{"formula": "RbY2AgS4", "sg": "P-6m2", "xc": "PBEsol+SOC", "enthalpy of formation [eV/atom]": -1.60}
{"formula": "scheelite-type YVO4", "xc": "optB86b-vdW", "enthalpy of formation [eV/atom]": -3.25}
{"formula": "cubic Zr-Ag-Ga compound Zr6AgGa", "sg": "#200", "xc": "WC", "remark": "doubtful: it includes the strain energy of another functional's geometry", "enthalpy of formation [eV/atom]": -0.22}
{"formula": "cubic Sr-Cu-In compound SrCu4In", "sg": "#216", "xc": "WC", "enthalpy of formation [eV/atom]": -0.09}